At the B3LYP level, Cd₃SSeTe (Imm2) shows a calculated energy gap of 1.65 eV.

At the MACE-MPA-0+D3(BJ) (machine-learned potential) level, ordered Sn<sub>0.5</sub>Ge<sub>0.5</sub>O<sub>2</sub> (I-4, No. 82) shows a formation energy from the elements of -1.67 eV atom⁻¹.

According to GFN1-xTB (tight binding), WS<sub>2</sub> (P6<sub>3</sub>/mmc, No. 194) has a lowest optical phonon frequency at Γ (imaginary shown as negative) of 23.64 cm⁻¹.

According to PBE+U, Y2Mn2O7 (Fd-3m) (spins alternating (001) planes) has a highest spin magnetic moment among all atomic sites of 2.723 Bohr magnetons.

According to PBE, a sheet of ordered W<sub>0.5</sub>Mo<sub>0.5</sub>Te<sub>2</sub> has a calculated energy gap of 0.00 eV.

At the r²SCAN level, ordered Ga<sub>1.5</sub>Al<sub>0.5</sub>BN<sub>3</sub> (Cm, No. 8) shows an a-axis length of 11.11 Å, a unit-cell parameter b of 2.985 Å, a c of 6.999 Å, a crystal density of 5.063 g/cm^3, an average nearest-neighbor distance of 1.700 Å and a cell angle beta (conventional cell) of 105.1 degrees.

According to PBE, hcp Fe (+3% axial strain in the [11-20] direction) (remark: doubtful; without LO-TO splitting) has a maximum zone-center phonon frequency (no LO-TO splitting) of 323 cm⁻¹.

According to PBE, NbMnAs<sub>2</sub> (P-3m1, No. 164) (lattice fixed to that of MnNbSb<sub>2</sub>) has an electronic density of states near the Fermi level (within about 0.2 eV) of 0.439 states/eV per atom, a ⟨v<sub>F</sub>⟩ of 3.229 10⁵ m/s, a spin polarisation of the electronic states near the Fermi level of -11.04 % and a highest spin magnetic moment among all atomic sites of 3.834 Bohr magnetons.

At the PBE+D3(BJ) level, InGaS2 (R3m) shows an effective mass of electrons of 0.16 m₀.

At the PBE level, stishovite (SiO<sub>2</sub>) (P4<sub>2</sub>/mnm, No. 136) shows a formation energy from the elements of -2.62 eV atom⁻¹. As measured, it has a formation enthalpy of -874.4 kJ/mol, or -3.0207 eV/atom (stishovite, 298 K).

According to GFN1-xTB (tight binding), a sheet of PbSe (uniaxially strained in-plane by +1%, normal to a shortest lattice vector) (remark: without LO-TO splitting) has a maximum zone-center phonon frequency (no LO-TO splitting) of 200 cm⁻¹.

At the PBEsol level, HfMoN2 (P-3m1) (-3% biaxial strain in the (10-10) plane) (remark: doubtful) shows a ⟨v<sub>F</sub>⟩ of 3.360 10⁵ m/s.